DFT results

r²SCAN+rVV10 predicts that Tl₂OsI₂Br₄ (space group C2/m) has a mean Bader basin volume V_Bader of Tl of 30.6 Å³, a mean Bader basin volume V_Bader of Os of 16.1 Å³, a mean Bader basin volume V_Bader of I of 39.2 Å³ and a mean Bader basin volume V_Bader of Br of 32.1 Å³.
r²SCAN+rVV10 predicts that C₁₈H₂₄N₄O₈S₂ (space group P-1) has a mean Bader basin volume V_Bader of C of 10.4 Å³, a mean Bader basin volume V_Bader of H of 4.7 Å³, a mean Bader basin volume V_Bader of O of 18.0 Å³, a mean Bader basin volume V_Bader of N of 13.7 Å³ and a mean Bader basin volume V_Bader of S of 5.0 Å³.
DFT (r2SCAN) predicts that calcium nickel silicide (Ca₃Ni₂Si₂) (space group Pbcm) has a mean Bader basin volume V_Bader of Ca of 14.4 Å³, a mean Bader basin volume V_Bader of Ni of 19.6 Å³ and a mean Bader basin volume V_Bader of Si of 28.1 Å³.
DFT (r2SCAN) gives MgTe3O8 (space group C2/c) a mean Bader basin volume V_Bader of Mg of 5.4 Å³, a mean Bader basin volume V_Bader of Te of 12.9 Å³ and a mean Bader basin volume V_Bader of O of 13.1 Å³.